Calculated properties

| Formula | Space group | System | Functional | Remark | Charge-state transition level (+1/0) referenced to the VBM [eV] | Charge-state transition level (+1/0) under the CBM [eV] |
|---|---|---|---|---|---|---|
| CsErCdTe3 | Cmcm | Cs on Cd's site | r2SCAN+rVV10 with HSE06 band edges | 4f levels left out | 0.43 | 1.77 |
| ordered Ga0.25Al0.75N | Pm, #6 | Si_Ga | r2SCAN with HSE06 band edges | - | 4.88 | 0.05 |